According to PBEsol, Hf3Ir2Cu [#10] (remark: doubtful: it relaxed to a cell whose proportions differ from the given one's by over 8%) has a computed electronic band gap of 0.00 eV. At the LDA level, Sc5RuAl4 [#123] (remark: doubtful: it includes the strain energy of another functional's geometry) shows a ΔEf of -0.54 eV per atom. At the r²SCAN+rVV10 level, Ni incorporated on the Ca sublattice in CaAl2O4 [#11] (1 in 4) shows a ΔE_sub of 5.99 eV. At the r²SCAN+rVV10 level, LaNi2Al5 [#71] shows a D(E) averaged from about 0.4 eV below to about 0.4 eV above EF of 0.323 states/eV per atom. At the PET-OMat-S (machine-learned potential) level, CsICl6 [#166] shows a V/N of 36.6 A^3/atom. According to r²SCAN+SOC, the (10-10) surface of BaPd2Ga [P63/mmc] (7.6 Å film) has a work function Φ of 3.04 eV. According to HSE06, a neutral P interstitial in CsCaP [P4/nmm] (48-atom cell, from the pure elements) (remark: doubtful: it includes the strain energy of another functional's geometry) has an energy of formation of 0.71 eV. At the HSE06 level, Ag incorporated on the In sublattice in wolframite InNbO4 (25% Ag) (remark: doubtful: the cells may be in different spin or electronic states, so their differences needn't come from the stated change) shows a cell spin magnetic moment of 2 Bohr magnetons. At the TM level, Ca3Zn4 [#71] (remark: doubtful: it includes the strain energy of another functional's geometry) shows a ΔEf of -0.14 eV per atom. At the PBEsol level, a neutral O vacancy (site 2 of 3) in CuB2SnO6 [#2] (30-atom cell) shows a cell spin magnetic moment of 1 Bohr magnetons and a max. atomic spin moment ms of 0.442 Bohr magnetons. At the r²SCAN level, W incorporated on the Ta sublattice (16-fold site) in Ta3Nb3Co7 [#160] (1 in 12) shows a D(E) averaged from about 0.4 eV below to about 0.4 eV above EF of 1.138 states/eV per atom. At the r²SCAN+SOC level, Ti2PdSiGe [#26] shows a D(E) averaged from about 0.4 eV below to about 0.4 eV above EF of 0.579 states/eV per atom and an energy of mixing ΔE_mix (reference states: Ti2PdSi2 and Ti2PdGe2, both in space group P4/mbm) of 1.674 meV/atom.